Ru on Pd(100) in pseudomorphic registry
functional: r2SCAN+rVV10
in-plane misfit strain with respect to fcc (100) of the same atomic volume (positive in tension): 3.2 %

V on Al(100) in pseudomorphic registry
functional: r2SCAN+rVV10
epitaxial strain vs. relaxed bcc (100) of the film material (tension > 0): -5.2 %

Os on Zn(0001) in pseudomorphic registry
functional: r2SCAN+rVV10
lattice misfit of the film to the substrate, relative to the film's own hcp (0001) (positive = film under tensile strain): -5.0 %

Co on Au(100) in pseudomorphic registry
functional: r2SCAN+rVV10
biaxial misfit strain relative to bcc (100) at equal atomic volume (tensile positive): 5.0 %

pseudomorphic Ni on graphene
functional: r2SCAN+rVV10
ε = (a∥ − a0)/a0, with a0 from the film's own fcc (111): 0.2 %